Computed values

r2SCAN+rVV10 gives a film of hexagonal molybdenum phosphide (101̄0) on tetragonal TiGa₃(112) an ideal work of separation of 2.62 J m⁻², a shortest interatomic distance across the interface of 2.38 Å and a work function difference (MoP minus TiGa₃) of 1.25 eV.
r2SCAN+rVV10 predicts that P-4m2 AlGaAs2(100) [zincblende (110)] on P63/mmc MgMoN2(10-12) has an ideal work of separation of 1.37 J m⁻², a shortest interatomic distance across the interface of 1.85 Å and an interfacial dipole energy of 0.33 eV.
r2SCAN+rVV10 with HSE06 band edges gives the tetragonal nickel fluoride (101)/hexagonal molybdenum disulfide (0001) heterojunction a valence band lineup (NiF₂ measured from MoS₂) of -2.56 eV and a conduction band lineup (NiF₂ measured from MoS₂) of 1.99 eV.
r2SCAN+rVV10 predicts that a film of hexagonal ruthenium(0001) on tetragonal zirconia(101) (remark: this method failed a lab check: work of separation) has an ideal work of separation of 1.65 J m⁻².
DFT-HSE06 predicts that As in place of P at the interface of In0.5Al0.5P on In0.5Ga0.5P(001) (1.55×10¹⁴ per cm²) has an energy to transfer the dopant from the In₀.₅Ga₀.₅P interior to the interface of 0.00 eV, an energy to transfer the dopant from the In₀.₅Al₀.₅P interior to the interface of -0.05 eV, a partitioning energy (bulk In₀.₅Al₀.₅P minus bulk In₀.₅Ga₀.₅P) of 0.05 eV and a change in the band offsets of In₀.₅Al₀.₅P relative to In₀.₅Ga₀.₅P of 0.00 eV.
r2SCAN+rVV10 with dielectric-dependent hybrid r2SCAN band edges predicts that the tetragonal copper indium diselenide (110)/tetragonal copper indium sulfide (110) heterojunction has a valence band lineup (CuInSe₂ measured from CuInS₂) of 0.19 eV. In experiments on the interface of CuInS2 with CuInSe2 (chalcopyrite), the valence band offset is 0.87 eV (in size, XPS).
r2SCAN+rVV10 with HSE06 band edges predicts that R-3m YOF(0001) on R-3m SnSb2Te4(0001) has a valence band lineup (YOF measured from SnSb₂Te₄) of -2.74 eV and a conduction band lineup (YOF measured from SnSb₂Te₄) of 3.70 eV.
r2SCAN+rVV10 with dielectric-dependent hybrid r2SCAN band edges gives F-43m CuCl(110) on F-43m SiGe(110), fit 2 (remark: this method missed its lab check) a valence band lineup (CuCl measured from SiGe) of -1.15 eV and a conduction band lineup (CuCl measured from SiGe) of 0.88 eV.
r2SCAN+rVV10 gives the lead iodide/MgAl₂Se₄ vdW heterojunction an interfacial binding energy (Eb) of 9.58 meV/Å², an interfacial distance of 3.722 Å and an interface dipole potential step of 0.008 eV.
DFT-r2SCAN predicts that the 4H-SiC(0001)–Sc₃RuC₄ interface has an interfacial energy γ of 1.63 J m⁻².
r2SCAN+rVV10 with HSE06 band edges gives Fm-3m NiO(100) on F-43m BeTe(100) a valence band lineup (NiO measured from BeTe) of -2.11 eV and a conduction band lineup (NiO measured from BeTe) of 0.13 eV.
r2SCAN+rVV10 gives a film of hexagonal tungsten carbide (101̄1) on orthorhombic molybdenum trioxide (100) (remark: this method failed a lab check: work of separation) an ideal work of separation of 2.67 J m⁻².
r2SCAN+rVV10 gives a film of hexagonal molybdenum ditelluride (0001) on tetragonal scandium vanadate (100) an ideal work of separation of 0.34 J m⁻², a shortest interatomic distance across the interface of 3.18 Å and an interfacial dipole energy of -0.26 eV.
r2SCAN+rVV10 predicts that Pmmn Cu3Sn(021) on P213 CoSi(100) has an ideal work of separation of 2.46 J m⁻², a shortest interatomic distance across the interface of 2.27 Å and a work function difference (Cu₃Sn minus CoSi) of -0.06 eV.
r2SCAN+rVV10 predicts that a film of tetragonal yttrium disilicide (001) on tetragonal zirconia(001) (remark: this method failed a lab check: work of separation) has an ideal work of separation of 0.85 J m⁻².
r2SCAN+rVV10 with HSE06 band edges predicts that Re(0001) on YTaO4(−111) (M′-fergusonite structure) has a Schottky barrier height for electrons of 1.70 eV.
r2SCAN with HSE06 band edges gives the indium phosphide (001)–Ti₅Sn₃ interface (remark: this method failed its lab check) a Schottky barrier height for electrons of 0.37 eV and a Schottky barrier height for holes of 0.96 eV.
DFT-r2SCAN gives substitutional La at the SiO₂/Si(001) interface, Si site, dimer model (at a coverage of 0.42 × 10¹⁴ atoms cm⁻²) (remark: an idealized interface; this method failed its lab check) a ΔE_seg (bulk Si → interface) of -3.03 eV.
DFT-r2SCAN gives Pt in place of Ni at the interface of NiGe(212) on Ge(001) (1.55×10¹⁴ per cm²) (remark: the contact is strongly strained; an idealized interface; this method failed its lab check) an energy to transfer the dopant from the NiGe interior to the interface of -0.17 eV.
r2SCAN with HSE06 band edges gives largely disordered Hf₃Ni/a-Al₂O₃, with 7 O/nm² at the interface (remark: a learned potential made the glass; doubtful) a Schottky barrier height for holes of 4.825 eV.
r2SCAN with HSE06 band edges predicts that the silicon(111)–CuAl interface (remark: this method failed its lab check) has a Schottky barrier height for electrons of 0.56 eV and a Schottky barrier height for holes of 0.56 eV.
r2SCAN+rVV10 gives a film of cubic copper disulfide (100) on cubic nickel(100) an ideal work of separation of 2.82 J m⁻², a shortest interatomic distance across the interface of 2.14 Å and a work function difference (CuS₂ minus Ni) of 0.11 eV.
r2SCAN+rVV10 with HSE06 band edges gives P42/nmc HgI2(001) on Pbca HfO2(001) a valence band lineup (HgI₂ measured from HfO₂) of 2.18 eV and a conduction band lineup (HgI₂ measured from HfO₂) of -2.06 eV.
r2SCAN+rVV10 predicts that Pca21 HfO2(100) on P42/mnm MoO2(001) (remark: this method missed its lab check) has an ion-clamped dielectric constant of the film perpendicular to its plane of 4.63.